First-principles data

FeB-type TiSi [Pnma], (100) surface plane, slab thickness = 9.8 Å / DFT-PBE / γ_surf 2.32 J/m^2
NiPd2RuGe2 [P-4m2], (001) surface plane, slab thickness = 13.0 Å / DFT (r2SCAN) (remark: doubtful: it includes the strain energy of another functional's geometry) / γ_surf 1.32 J/m^2
FeCo [Cmmm], (010) surface plane, slab thickness = 4.0 Å / RPBE (remark: doubtful: it includes the strain energy of another functional's geometry) / γ_surf 2.23 J/m^2
NbTiHfN3 [I4mm], (110) surface plane, slab thickness = 6.6 Å / MACE-MPA-0 (machine-learned potential) / γ_surf 1.25 J/m^2
Pd2SrGe2 [I4/mmm], (100) surface plane, slab thickness = 4.4 Å / MACE-MPA-0 (machine-learned potential) / γ_surf 0.79 J/m^2
Cs2GeCS [P-6m2], (11-20) surface plane, slab thickness = 3.6 Å / DFT-PBEsol / γ_surf 0.10 J/m^2
Ni6Ge2P [P-62m], (10-10) surface plane, slab thickness = 15.9 Å / DFT-PBEsol / γ_surf 1.86 J/m^2
MnP-type PdSi [Pnma], (001) surface, 6.1 Å film / PET-OMat-S (machine-learned potential) / γ_surf 1.33 J/m^2
wolframite-type NbScO4 [P2/c], (001) surface plane, slab thickness = 5.1 Å / DFT-PBE (remark: doubtful: it includes the strain energy of another functional's geometry) / γ_surf 0.99 J/m^2
ordered Mg0.5Cd0.5Te [R3m], (11-20) surface plane, slab thickness = 4.6 Å / PBE+D4 (remark: doubtful: it includes the strain energy of another functional's geometry) / γ_surf 0.37 J/m^2
SnS2 [Fd-3m], (001) surface plane, slab thickness = 7.8 Å / DFT-PBE (remark: doubtful: it includes the strain energy of another functional's geometry) / γ_surf 0.28 J/m^2
Hf2N2S [P63/mmc], (11-20) surface, 5.4 Å film / DFT-PBE / γ_surf 1.33 J/m^2
Ir6Ru [C2/m], (100) surface plane, slab thickness = 8.5 Å / DFT-PBEsol / γ_surf 3.59 J/m^2
TiLiO2 [I4_1/amd], (001) surface plane, slab thickness = 6.3 Å / DFT (LDA) (remark: doubtful: it includes the strain energy of another functional's geometry) / γ_surf 1.15 J/m^2
fcc Au, (111) surface plane, slab thickness = 11.8 Å / DFT-PBE / γ_surf 0.68 J/m^2; vs experiment: Au (Fm-3m): mean surface energy 1.39 J/m² (polycrystal)
zinc-blende GaAs [F-43m], (110) surface plane, slab thickness = 6.1 Å / PBE+D3(BJ) (remark: doubtful: it includes the strain energy of another functional's geometry) / γ_surf 0.83 J/m^2; vs experiment: surface energy 0.86 J/m² (zinc-blende, (110) face)
YInP2 [R-3m], (11-20) surface, 4.0 Å film / PET-OMat-S (machine-learned potential) / γ_surf 0.60 J/m^2
LaNi2P2 [I4/mmm], (100) surface, 4.0 Å film / DFT-PBE / γ_surf 1.23 J/m^2
MnSb [P63/mmc], (11-20) surface, 4.0 Å film / DFT-PBE (remark: doubtful: it includes the strain energy of another functional's geometry) / γ_surf 0.66 J/m^2
CoNiGe2 [Pmc21], (010) surface, 6.0 Å film / DFT (LDA) (remark: doubtful: it includes the strain energy of another functional's geometry) / γ_surf 2.17 J/m^2
pyrite-type ZnSe2 [Pa-3], (110) surface, 6.6 Å film / MACE-MPA-0+D3(BJ) (machine-learned potential) / γ_surf 0.61 J/m^2
Ni3Te2 [P2_1/m], (010) surface plane, slab thickness = 5.6 Å / DFT-PBEsol / γ_surf 0.97 J/m^2
NiAs-type CrSb [P63/mmc], (10-10) surface, 6.8 Å film / PET-OMat-S (machine-learned potential) / γ_surf 0.90 J/m^2
Al4CuIr [I422], (100) surface plane, slab thickness = 12.1 Å / SevenNet-0 (machine-learned potential) / γ_surf 1.18 J/m^2
rutile WO2 [P4_2/mnm], (001) surface plane, slab thickness = 6.8 Å / DFT-PBEsol (remark: doubtful: it includes the strain energy of another functional's geometry) / γ_surf 1.85 J/m^2
Si2CGe [P3m1], (11-20) surface, 5.2 Å film / PBE+D3(BJ) (remark: doubtful: it includes the strain energy of another functional's geometry) / γ_surf 0.87 J/m^2
ZnCd4S2Se3 [Imm2], (100) surface plane, slab thickness = 8.3 Å / DFT-PBEsol / γ_surf 0.37 J/m^2
CuMgAs [P4/nmm], (001) surface plane, slab thickness = 12.5 Å / PET-MAD-S 1.6 (machine-learned potential) / γ_surf 0.72 J/m^2
layered alpha-AlLiO2, (11-20) surface plane, slab thickness = 8.4 Å / DFT-PBEsol / γ_surf 2.19 J/m^2
corundum-type In2O3 [R-3c], (0001) surface plane, slab thickness = 12.3 Å / DFT-PBE / γ_surf 1.04 J/m^2
ordered Mg0.25Zn0.75O [Cm], (010) surface plane, slab thickness = 8.1 Å / DFT-PBEsol / γ_surf 1.15 J/m^2
α-PbO2-type GeO2, (100) surface plane, slab thickness = 4.3 Å / DFT (LDA) (remark: doubtful: it includes the strain energy of another functional's geometry) / γ_surf 1.61 J/m^2